Computed values

hydroxylated α-cristobalite SiO2(101) with 4.9 single silanols per nm², reaction OH* + MeSO3H → O3SMe* + H2O (surface group's replacement), 1.63 nm² cell | transition-state theory on RPBE//r2SCAN+rVV10 (remark: not checked against measurements) | log10 of the rate constant of crossing the barrier in s⁻¹ (from the adsorbed state, 300 °C): 0.4 | log10 of the rate constant of crossing the barrier in s⁻¹ (from the adsorbed state, 400 °C): 2.2
(2×1) phase of H-covered Si(001), reaction GeH2(g) + H* → GeH3* (insertion in a surface bond) at a surface Si atom, 2.36 nm² cell | transition-state theory on ωB97M-V//r2SCAN+rVV10 (remark: not checked against measurements) | log10 of the rate constant of crossing the barrier in s⁻¹ (from the adsorbed state, 400 °C): 10.3 | log10 of the rate constant of crossing the barrier in s⁻¹ (from the adsorbed state, 600 °C): 11.1 | log10 of the rate constant of crossing the barrier in s⁻¹ (from the adsorbed state, 800 °C): 11.5 | log10 of the rate constant of crossing the barrier in s⁻¹ (from the adsorbed state, 1000 °C): 11.9
otherwise H-terminated Si(111), reaction Cl* + H* → HCl(g) (recombinative desorption) at two neighbouring top atoms (Si-Cl and Ge-H), 1.15 nm² cell | transition-state theory on rev-vdW-DF2//r2SCAN+rVV10 (remark: r2SCAN+rVV10 missed its lab check on barriers; a state with two lone dangling bonds may have a lower, spin-polarized form; the products lie above the transition state; the saddle may be that of another motion) | log10 of the rate constant of crossing the barrier in s⁻¹ (400 °C): -3.6 | log10 of the rate constant of crossing the barrier in s⁻¹ (600 °C): 0.5 | log10 of the rate constant of crossing the barrier in s⁻¹ (800 °C): 3.1 | log10 of the rate constant of crossing the barrier in s⁻¹ (1000 °C): 4.9